Simulation summary

LiMnSe2 [P-31m] was studied in DFT (r2SCAN), where its maximum on-site magnetic moment equals 4.22 Bohr magnetons, its magnetisation μ0M equals 0.64 T, its magnitude of the spin polarisation P at the Fermi energy equals 100 % and its magnetic energy difference ΔE = E_other − EFM (lowest-energy other order) equals 75 meV per magnetic atom. Within DFT (r2SCAN), Mo₂CoNiPt₃ [No. 194] is found to have a maximum on-site magnetic moment of 2.08 Bohr magnetons, a magnetisation μ0M of 0.20 T, a magnitude of the spin polarisation P at the Fermi energy of 27 % and a magnetic energy difference ΔE = E_other − EFM (lowest-energy other order) of 15 meV per magnetic atom.